Computed values

When Be (hcp, P63/mmc) is measured, the bulk modulus is 110 GPa. PBEsol gives Be (beryllium) in Fm-3m a bulk modulus B0 of 121 GPa. Experiment gives Cu (Fm-3m) a bulk modulus of 140 GPa (fcc). PBE predicts that face-centered cubic copper (remark: doubtful) has a bulk modulus B0 of 152 GPa. PET-OMAD-S (machine-learned potential) gives TaSi5C6 in P3m1 a bulk modulus B0 of 209 GPa. SevenNet-l3i5 (machine-learned potential) predicts that In4AlN5 in R-3m has a bulk modulus B0 of 181 GPa.